Simulation summary

According to r2SCAN+rVV10, Ca2AsN3 (C2/m) has a net magnetic moment μ of 0.00 μ_B/atom.

According to DFT (r2SCAN), RbMg(CO3)F (P-62m) has a net magnetic moment μ of 0.00 μ_B/atom.

At the r2SCAN+rVV10 level, AcAuN (C2/m) shows a net magnetic moment μ of 0.00 μ_B/atom.

According to r2SCAN+rVV10, aluminum selenide (Pnma) has a net magnetic moment μ of 0.00 μ_B/atom.